Computed values

r2SCAN+rVV10 predicts that GaN(101̄0) with one NH₂ on each top Ga and one H on each top N, after adsorption of 8.1 HF per nm² (cell area 0.99 nm²) has a valence band maximum of the slab's upper half relative to vacuum of -4.56 eV and a lowest empty level of the top half of the slab, measured from vacuum of -1.64 eV.
PBEsol on HSE06 geometries predicts that Ba on Hf's site next to S on O's site in monoclinic HfO2 (space group P21/c) (charge -1, spin 1/2, on the O site with 3 Hf at a mean 2.08 Å, about C1 symmetry, nucleus: Hf with 7 O at 2.05 to 2.29 Å, 3.39 Å from the atom with the most spin) (remark: this charge is never the stable one) has a ∫(ρ↑ − ρ↓) dV over the atom's Voronoi cell of -0.002 electrons.
ωB97X-V predicts that the entrance-channel complex of the gas-phase ReCl₅ + HCOOH → Re(HCOO)Cl₄ + HCl protolysis (spin triplet) has a total Hirshfeld charge of the reactant 1 fragment of -0.18 e and a fragment spin population of reactant 1 of 1.98.
PBEsol on r2SCAN+rVV10 geometries gives a free-standing (10-10) film of 6 cation layers cut from wurtzite (P63mc) ZnO (2×1 cell, bare, doped with 2 N for O and 1 O vacancy per 34 Å² cell, dopants in the middle layers) (remark: not checked against measurements; unsure, as the film's gap is nearly or fully closed in r2SCAN+rVV10) a solution energy with NH₃ consumed and H₂O released of 2.549 eV per N and an unsigned change in vacuum-level step relative to the undoped film of 0.85 eV.
HSE06 gives the (P_In–Va_In) defect complex in zinc-blende indium(III) phosphide (space group F4̄3m) (charge 0, spin 1/2, about Cs symmetry, nucleus: P with 4 In at 2.56 to 2.57 Å, 4.06 Å from the atom with the most spin) (remark: a lower, rearranged state exists; the isotropic part lacks core polarization) a smallest-magnitude principal value of the ³¹P hyperfine tensor of 15.9 MHz, a middle principal phosphorus-31 HFC value by magnitude of 16.5 MHz and a ³¹P HFC Azz (principal value of largest magnitude) of 58.7 MHz.
ωB97M-V//ωB97X-D3(BJ) predicts that the vapour-phase ligand metathesis Pt(CH₃)₂(1,5-C8H12) + SiCl₄ → Pt(CH₃)Cl(1,5-C8H12) + SiCl₃CH₃ (cod: 1,5-cyclooctadiene) has an Eckart tunnelling correction κ for the highest-energy TS at 100 °C of 1, an Eckart tunnelling correction κ for the highest-energy TS at 200 °C of 1, an Eckart tunnelling correction κ for the highest-energy TS at 300 °C of 1 and an Eckart tunnelling correction κ for the highest-energy TS at 400 °C of 1.
ωB97X-D3(BJ) gives the gas-phase oxidative addition Pt(acac)2 + CH3CH2I → Pt(C2H5)(acac)2I (acac: acetylacetonate) a partial charge on the product's platinum atom (Hirshfeld scheme) of 0.59 e.
r²SCAN gives interstitial In (Inᵢ) diffusion in pentatitanium trisilicide (Ti₅Si₃) (space group P6₃/mcm) (remark: a structure wasn't relaxed in its final electronic state) a m_In at the TS of 0 μB, a saddle-point relaxation volume of 25.0 Å³, a closest In-Ti contact in the saddle-point configuration of 2.40 Å and a closest In-Si contact in the saddle-point configuration of 2.90 Å.